Computed values

Calculations on the gas-phase dissociative ionization e⁻ + Se(OH)(OMe) → Se(OH)⁺ + OCH3 + 2 e⁻ with CCSD(T)//ωB97X-D3(BJ) (remark: not checked against measurements) yield a minimum energy thermochemically required for the reaction at 0 K of 11.64 eV.

With CCSD(T)//ωB97X-D3(BJ), we obtain for dissociative electron capture by gaseous MnO₃Cl to give MnO₂Cl⁻ and atomic oxygen (remark: not checked against measurements; some of this molecule's thresholds have a large triples correction; a ground state's spin is unsure) a minimum energy thermochemically required for the reaction at 0 K of 0.58 eV.

With B2GP-PLYP-D3(BJ)//ωB97X-D3(BJ), we obtain for the gas-phase dissociative ionization e⁻ + IrO2F → IrOF + O⁺ + 2 e⁻ (remark: not checked against measurements) a minimum energy thermochemically required for the reaction at 0 K of 18.20 eV.

Calculations on dissociative electron capture by gaseous ReCl₃ to give ReCl₂⁻ and atomic chlorine with r2SCAN-D4//ωB97X-D3(BJ) (remark: not checked against measurements) yield a minimum energy thermochemically required for the reaction at 0 K of 1.56 eV.

Calculations on the gas-phase dissociative ionization e⁻ + GeH2MeCl → GeH2Cl + CH3⁺ + 2 e⁻ with B2GP-PLYP-D3(BJ)//ωB97X-D3(BJ) (remark: not checked against measurements) yield a minimum energy thermochemically required for the reaction at 0 K of 13.13 eV.

With ωB97M-V//ωB97X-D3(BJ), we obtain for the gas-phase ion-pair formation e⁻ + ZrCpBr → ZrCp⁺ + Br⁻ + e⁻ (remark: not checked against measurements) a minimum energy thermochemically required for the reaction at 0 K of 7.04 eV.

With B2GP-PLYP-D3(BJ)//ωB97X-D3(BJ), we obtain for the gas-phase ion-pair dissociation e⁻ + YHCl₂ → YCl₂⁺ + H⁻ + e⁻ (remark: not checked against measurements) a minimum energy thermochemically required for the reaction at 0 K of 8.97 eV.

Calculations on the gas-phase dissociative electron attachment e⁻ + Ru(CO)2(PMe3) → Ru(CO)(PMe3)⁻ + CO with r2SCAN-D4//ωB97X-D3(BJ) (remark: not checked against measurements) yield a minimum energy thermochemically required for the reaction at 0 K of 1.44 eV.